DFT results

According to r2SCAN, LaCuAl<sub>4</sub>Ge<sub>2</sub> in R-3m has a near-Fermi-level density of states (DOS, window half-width ≈ 0.2 eV) of 0.178 states/eV per atom, a shear modulus (VRH average) of 59.35 GPa, a modulus of elasticity (Hill average) of 144.9 GPa, an elastic constant C<sub>11</sub> of 171.5 GPa, an elastic constant C<sub>12</sub> of 44.36 GPa and an elastic constant C<sub>13</sub> of 44.58 GPa.

At the SevenNet-0 (machine-learned potential) level, TiNiCo<sub>6</sub> in P4/mmm (ordered P4/mmm structure with 33% unlike-atom pairs) shows a cell volume per atom of 11.3 Å^3/atom.